First-principles data

Q: What does PBEsol0 give for La2Pt2BiSb (space group #115)?
A: The theoretical band gap is 1.13 eV.

Task: estimate the PBE0 result for ordered PbZr0.5Ti0.5O3 (space group #99).
Answer: theoretical band gap 4.52 eV

Q: What does GLLB-SC give for ZrPtS2Se2 (space group #6)?
A: The theoretical band gap is 0.66 eV.

Task: estimate the WC result for Ba2HgBi2 (space group #72).
Answer: theoretical band gap 0.00 eV